Simulation summary

| compound | symmetry | theory | remark | energy of mixing from Zr2S and Hf2S in the P-3m1 structure [meV/atom] |
|---|---|---|---|---|
| Hf2Zr4S3 | P-1, no. 2 | AM05 | doubtful: it includes the strain energy of another functional's geometry | 1.392 |